Simulation summary

Formula & Symmetry & Functional & Cell volume per atom [Å³ per atom] \\
\hline
Ba4MnN4 & P-1 & r²SCAN & 22.6 \\
PuBr2Cl2 & Cmmm & r2SCAN+rVV10 & 31.4 \\